Simulation summary

crystal, case, functional, remark, result
"hydroxylated ZnO(10-10) surface of wurtzite with 3.0 terminal OH, 3.0 bridging OH and 3.0 H2O molecules per nm²", "surface O atom (bonded to Zn, and to Si of the adsorbate; accepting 2 H bonds from O; 0.1 Å above the adsorbate-free surface's top heavy atom) beside the adsorbed product of the step O-H* + Si2Cl6 → O-Si(SiCl3)Cl2* + HCl (SiCl3 = trichlorosilyl), coverage 0.75 per nm²", r2SCAN+rVV10, the product may have lower forms, O–Zn bond length 1.94 Å; O(surface)-Si(adsorbate) bond distance 1.59 Å; shortest H···acceptor distance among hydrogen bonds accepted from O 2.05 Å
amorphous InGaZnO4 surface with OH at an areal density of 6.9 nm⁻², "surface O atom (bonded to Zn and Ga, and to Ga of the adsorbate; 0.5 Å below the adsorbate-free surface's top heavy atom) beside intact adsorbed Ga(NMe2)3, coverage 0.86 per nm²", r2SCAN+rVV10, "one small patch, and a learned potential made the glass; the surface is metastable, as it has a lower form; a bond of the surface opens", O–Zn bond length 1.89 Å; O–Ga bond length 1.94 Å; O(surface)-Ga(adsorbate) bond distance 1.85 Å